[LDA on r2SCAN+rVV10 geometries] polar Pca2_1 Hf0.5Zr0.5O2(001) slab between two NbN(110) electrodes held at the same potential, thickness: 8 cation planes, alloy: ordered, electrodes: NbN (B1) strained to the film, model: abrupt single-domain, P reference: cubic fluorite (remark: the same calculation in HSE06 missed its lab check): n-type SBH (polarization away from the interface) = 1.54 eV, EC − EF at the interface that the polarisation points towards = 0.31 eV, hole injection barrier at the electrode from which the polarization points away = 2.43 eV, EF − EV at the interface that the polarisation points towards = 3.67 eV
[LDA on r2SCAN+rVV10 geometries] (001)-oriented polar orthorhombic Hf0.5Zr0.5O2 (space group Pca2_1) between short-circuited titanium-terminated TiN(111) electrodes, abrupt-interface monodomain model, ordered alloy 8 cation planes thick, TiN (rock salt) epitaxially strained to the film, P vs. cubic fluorite, added F coverage of 1/2 per outermost cation at the upper interface, P toward the upper interface (remark: the same calculation in HSE06 missed its lab check; sensitive to spin): n-type SBH (polarization away from the interface) = 0.76 eV, EC − EF at the interface that the polarisation points towards = 0.61 eV, hole injection barrier at the electrode from which the polarization points away = 3.24 eV, EF − EV at the interface that the polarisation points towards = 3.39 eV